Calculated properties

We ran optB86b-vdW on a bilayer of ZrSSe (S-Zr-Se from the bottom) midway between AbC AcB and AbC BaC stacking (sites lettered from the bottom, anions in capitals) (remark: not checked against measurements; sensitive to the choice of valence shells) and found that its stacking energy with respect to AbC AcB is 10.45 meV per unit cell and its interlayer spacing d (between the facing atomic planes) is 3.126 angstrom.